DFT results

Within r2SCAN+rVV10, orthorhombic Cs1 Na1 Sb2 in Pnma, No. 62 is found to have a volume of 37.7 Å³ per atom.
C12H8MnN4S2 in C2/c was studied in r2SCAN+rVV10, where its mean spins with what they induce (Mn) equals 5 μB.
hexagonal Cu1 Y1 Zn1 in P-62m, No. 189 was studied in r2SCAN, where its absorption of a small sphere in water (400 to 700 nm) equals 21 μm²/μm³ and its absorption of a small sphere in water (700 to 1350 nm) equals 6.5 μm²/μm³.
Within r2SCAN, tetragonal La1 Ni2 Sb1 Sn1 in P4/nmm, No. 129 is found to have a field gradient Vzz (La) of 3.42 ×10²¹ V/m², a field gradient's asymmetry (La) of 0.00, a quadrupole coupling size (La) of 17.0 MHz, a highest NQR line (La) of 3.65 MHz, a field gradient Vzz (Sn) of -14.5 ×10²¹ V/m² and a field gradient's asymmetry (Sn) of 0.00.